BeHgZn3Se5 (Imm2) by PET-OMAD-S (machine-learned potential) => lowest optical phonon at the zone centre (negative if imaginary) 21.31 cm⁻¹
BaIrBi2 (Cmcm) by PET-OMat-S (machine-learned potential) => lowest optical phonon at the zone centre (negative if imaginary) 13.94 cm⁻¹
InCo2Y2 (Immm) by PET-OMat-S (machine-learned potential) => lowest optical phonon at the zone centre (negative if imaginary) 110.1 cm⁻¹
PtBa4SeI2 (P2/m) by MACE-MPA-0 (machine-learned potential) => lowest optical phonon at the zone centre (negative if imaginary) 36.98 cm⁻¹
HfSiSe (hafnium silicon selenide) (P4/nmm), +2% biaxial strain parallel to (100) by PET-OMat-S (machine-learned potential) => lowest optical phonon at the zone centre (negative if imaginary) 79.45 cm⁻¹
NiCoAs (Pnma) by MACE-MPA-0 (machine-learned potential) => lowest optical phonon at the zone centre (negative if imaginary) 71.06 cm⁻¹
CaPdAgPb2 (I-4m2) by PET-OMat-S (machine-learned potential) => lowest optical phonon at the zone centre (negative if imaginary) -40.87 cm⁻¹
Bi3SbTe3 (P21/m) by PET-OMAD-S (machine-learned potential) => lowest optical phonon at the zone centre (negative if imaginary) -37.83 cm⁻¹
MnPt14Sn (P4/mmm) by DFT (PBEsol) => lowest optical phonon at the zone centre (negative if imaginary) 68.82 cm⁻¹
AlCoCuMn (F-43m) by SevenNet-0 (machine-learned potential) => lowest optical phonon at the zone centre (negative if imaginary) 139.9 cm⁻¹
Au4AgPd (C2/m) by PET-MAD-S 1.6 (machine-learned potential) => lowest optical phonon at the zone centre (negative if imaginary) 64.17 cm⁻¹
LuAu2 (P6/mmm) by PET-OMat-S (machine-learned potential) => lowest optical phonon at the zone centre (negative if imaginary) 44.14 cm⁻¹
Mo3Ta4 (C2/m) by EAM (force field) => lowest optical phonon at the zone centre (negative if imaginary) 86.07 cm⁻¹
montroydite (mercuric oxide), uniaxial strain ∥ [100]: +0.75% by r²SCAN+D3(BJ) => lowest optical phonon at the zone centre (negative if imaginary) 37.93 cm⁻¹
C4H20Al4Cl2P2O6 (P-1) by rVV10 (remark: doubtful: the cell isn't fully relaxed) => lowest optical phonon at the zone centre (negative if imaginary) 53.76 cm⁻¹
BiNa2SbO4 (C2) by MACE-MPA-0+D3(BJ) (machine-learned potential) => lowest optical phonon at the zone centre (negative if imaginary) 89.95 cm⁻¹
C2H4N2S2 (P21/c), at 3 GPa by HSE06+D3(BJ) => lowest optical phonon at the zone centre (negative if imaginary) 83.05 cm⁻¹
Cu2BeGeO4 (I-4) by SevenNet-0 (machine-learned potential) => lowest optical phonon at the zone centre (negative if imaginary) -58.40 cm⁻¹
Pt2Rh3Co3 (Pmm2) by MACE-MPA-0 (machine-learned potential) => lowest optical phonon at the zone centre (negative if imaginary) 92.09 cm⁻¹
Cu7Pt5 (Cmmm) by SevenNet-l3i5 (machine-learned potential) => lowest optical phonon at the zone centre (negative if imaginary) 40.11 cm⁻¹
Co2Ir4GaAl (P4/mmm) by MACE-MPA-0 (machine-learned potential) => lowest optical phonon at the zone centre (negative if imaginary) 20.54 cm⁻¹
Cu4CdMgO6 (Pmm2) by SevenNet-0 (machine-learned potential) => lowest optical phonon at the zone centre (negative if imaginary) 68.67 cm⁻¹
Sn2NiPd2Au (P3m1) by DFT (PBEsol) => lowest optical phonon at the zone centre (negative if imaginary) 58.48 cm⁻¹
Al4CuNiMo2 (Amm2) by PET-OMat-S (machine-learned potential) => lowest optical phonon at the zone centre (negative if imaginary) 64.36 cm⁻¹